Computed values

formula, symmetry, system, theory, remark, result, lab value
Hf6CuAg5, Cmm2, -, DFT-r2SCAN, -, lowest q = 0 optical phonon frequency ν_opt (minus sign if imaginary) 53.34 cm⁻¹, -
CuZnBa₂, "P4/mmm, #123", -, DFT (LDA), -, calculated bandgap 0.00 eV, -
Co5Pt, Cmmm, -, r²SCAN+rVV10, -, net magnetization 1.66 μB per atom, -
wurtzite InAs, P63mc, -1% uniaxial strain along [11-20], DFT-r2SCAN, -, lowest q = 0 optical phonon frequency ν_opt (minus sign if imaginary) 41.57 cm⁻¹, -
W₂TaN₃, "P31m, #157", -, DFT-HSE06, -, cell volume per atom 12.0 Å³ per atom, -
Mg₃Sr₂O₅, "Immm, #71", +0.8% uniaxial strain along [001], DFT-HSE06, -, calculated lowest direct bandgap 3.334 eV; E(ε) − E(0) 0.490 meV per atom; stress along the uniaxial loading direction (positive for tension) 1.508 GPa, -
ScRbO₂, "P6₃/mmc, #194", "+2% uniaxial strain along [1-100], other dimensions held", DFT-PBEsol, without LO-TO splitting, highest Γ-point phonon frequency 572 cm⁻¹, -
AuVZr₂N, "P4/mmm, #123", -, DFT-HSE06, doubtful: it includes the strain energy of another functional's geometry, E_f -0.97 eV per atom, -
AlGa₂NP₂, "Imm2, #44", -, PET-OMAD-S+D3(BJ) (machine-learned potential), without LO-TO splitting, highest Γ-point phonon frequency 551 cm⁻¹, -
GaAsSSe₃, "P1, #1", -, PET-MAD-S 1.6 (machine-learned potential), -, Voigt–Reuss–Hill shear modulus 13.66 GPa; Young's modulus (Voigt–Reuss–Hill average) 33.58 GPa; isotropic Poisson ratio (VRH) 0.229; longitudinal acoustic velocity (polycrystalline average) 3.021 km s⁻¹; polycrystalline transverse sound velocity 1.791 km s⁻¹; θD^el 197.2 K, -
NiCrBaAs₂, "I-4m2, #119", +2.4% biaxial strain in the (100) plane, PET-OMat-S (machine-learned potential), without LO-TO splitting, highest Γ-point phonon frequency 270 cm⁻¹, -
BSeCl, "Amm2, #38", +2% uniaxial strain along [010], rVV10, -, cell volume per atom 24.5 Å³ per atom, -
BN, "Fmm2, #42", -2% biaxial strain in the (010) plane, rev-vdW-DF2, -, lowest q = 0 optical phonon frequency ν_opt (minus sign if imaginary) 731.1 cm⁻¹, -
InAl₅Ni₂Co₄, "I4/mmm, #139", -, BEEF-vdW, -, E_f -0.45 eV per atom, -
HgBeS₂, "Pmn2₁, #31", -, DFT-PBEsol, -, lowest q = 0 optical phonon frequency ν_opt (minus sign if imaginary) 26.98 cm⁻¹, -
ordered Sn₀.₅Si₀.₁₂₅Ge₀.₃₇₅, "Pmm2, #25", +2.25% shear strain between [001] and [100], PET-MAD-S 1.6 (machine-learned potential), -, lowest q = 0 optical phonon frequency ν_opt (minus sign if imaginary) 38.77 cm⁻¹, -
Al₂ScN₃, "Imm2, #44", -, DD-RSH-CAM, -, calculated lowest direct bandgap 4.347 eV, -
PbSnMg₂PAs₃, "P1, #1", -, DFT-r2SCAN, -, E_f -0.34 eV per atom, -
LaRh2B2C, I4/mmm, -, DFT-HSE06, -, cell volume per atom 12.8 Å³ per atom, -
Ta, Im-3m, -, WC, -, DOS within ~0.2 eV of EF 1.371 states/eV per atom; average Fermi velocity 5.894 10⁵ m/s; orientationally averaged unscreened plasma frequency 8.894 eV; ρ0λ averaged over transport directions 4.208 10⁻¹⁶ Ω m², plasma energy = 6.2 eV
SnAl₄Ga₂La₄Ge, "Imm2, #44", -, HISS, -, DOS within ~0.4 eV of EF 0.334 states/eV per atom, -
Cr₃N, "P6₃22, #182", -, DFT-HSE06, -, cell volume per atom 9.7 Å³ per atom, -
InAg₂Au₃, "P-6m2, #187", -, DFT-r2SCAN, -, DOS within ~0.2 eV of EF 0.256 states/eV per atom, -
BiZnP, "I2₁2₁2₁, #24", -, DFT (LDA), -, cell volume per atom 22.4 Å³ per atom, -
Cd2ZnSeTe2, I-4m2, -, PET-MAD-S 1.6 (machine-learned potential), -, E_f -0.64 eV per atom, -
FeV₅, "P4/mmm, #123", -, HSE12s, -, lowest q = 0 optical phonon frequency ν_opt (minus sign if imaginary) 79.33 cm⁻¹, -
Ni10SnGe, C2/m, -, DFT-HSE06, doubtful: it relaxed to a cell whose proportions differ from the given one's by over 8%, DOS within ~0.4 eV of EF 0.305 states/eV per atom; spin polarization near EF -10.47 %; largest local magnetic moment (spin contribution) 0.856 μB; mixing energy relative to Ni₅Sn and Ni₅Ge in the Cmmm structure -107.3 meV per atom, -
4H-ZnS, -, -0.5% uniaxial strain along [0001], DFT-HSE06, -, calculated bandgap 3.32 eV, "unstrained ZnS (4H, P63mc): band gap = 3.85 eV"
Bi₂NbHf₃P₂, "P3m1, #156", -, DFT-HSE06, -, E_f -0.83 eV per atom, -
WLuO₄, "P2/c, #13", -, DFT-PBEsol, without LO-TO splitting, highest Γ-point phonon frequency 822 cm⁻¹, -
GaBNP, "Pmc2₁, #26", on the lattice of AlBNP, DFT-r2SCAN, -, calculated lowest direct bandgap 0.570 eV, -
SnCuScMg, "F-43m, #216", -, PET-OMAD-S (machine-learned potential), -, E_f -0.30 eV per atom, -